Simulation summary

BaSrPt (space group P4/nmm); HSE06 hybrid DFT; density of states within about 0.2 eV of the Fermi level 0.439 states/eV per atom
tetragonal W8Re (space group I4/mmm, no. 139), in the Nb8Re lattice; HSE12s; density of states within about 0.2 eV of the Fermi level 0.466 states/eV per atom
cubic TaCo2 (space group Fd-3m, no. 227); MS0; density of states within about 0.2 eV of the Fermi level 0.789 states/eV per atom; spin polarisation near the Fermi level 43.76 %; largest spin moment on one atom 1.274 μB
orthorhombic TiMoPtSi3 (space group Amm2, no. 38); vdW-DF3-opt1; density of states within about 0.2 eV of the Fermi level 0.576 states/eV per atom
cubic MnSi (space group Pm-3m, no. 221); OFR2; density of states within about 0.2 eV of the Fermi level 0.978 states/eV per atom; mean Fermi velocity 3.900 10⁵ m/s
tetragonal LaYTi2O6 (space group P4/mmm, no. 123), in the LaYSc2O6 lattice; mBEEF; density of states within about 0.2 eV of the Fermi level 0.541 states/eV per atom
trigonal NiCu2In3 (space group P3m1, no. 156), in the NiAg2In3 lattice; v2-sregTM; density of states within about 0.2 eV of the Fermi level 0.461 states/eV per atom
monoclinic PtTa2S4Se2 (space group C2/m, no. 12); OFR2; density of states within about 0.2 eV of the Fermi level 0.147 states/eV per atom
monoclinic NiIrGe2 (space group P21/m, no. 11); DFT-LDA; density of states within about 0.2 eV of the Fermi level 0.352 states/eV per atom
AlV4Mo5 (space group P4/mmm), on the lattice of AlNb4Mo5; DFT-LDA; density of states within about 0.2 eV of the Fermi level 1.220 states/eV per atom
Sc2MnFeIr2Al2 (space group P-4m2); PBEsol+SOC; density of states within about 0.2 eV of the Fermi level 0.637 states/eV per atom; largest spin moment on one atom 2.921 μB; largest orbital moment on one atom, in size 0.086 μB
trigonal SnPt2S2Se4 (space group P3m1, no. 156); r2SCAN meta-GGA (remark: doubtful: the average over energy may be far from the value at the Fermi level itself, and can even change the other way); density of states within about 0.2 eV of the Fermi level 0.094 states/eV per atom
rhombohedral Li2Ni3As (space group R-3m, no. 166); r2SCAN+rVV10; density of states within about 0.2 eV of the Fermi level 0.485 states/eV per atom
orthorhombic Ti3Sn, (001) biaxial strain, ε∥ = -4.5%, ε⊥ = 0; vdW-DF-cx; density of states within about 0.2 eV of the Fermi level 0.871 states/eV per atom; energy relative to the unstrained cell 73.47 meV/atom; mean in-plane stress, positive in tension -16.62 GPa
tetragonal Sr2Zn3Al5 (space group P-4m2, no. 115), -1.5% equibiaxial strain in (110); r2SCAN meta-GGA (remark: doubtful); density of states within about 0.2 eV of the Fermi level 0.320 states/eV per atom
rhombohedral Zr3O (space group R-3c, no. 167), +3% equibiaxial strain in (11-20); DFT-LDA; density of states within about 0.2 eV of the Fermi level 0.529 states/eV per atom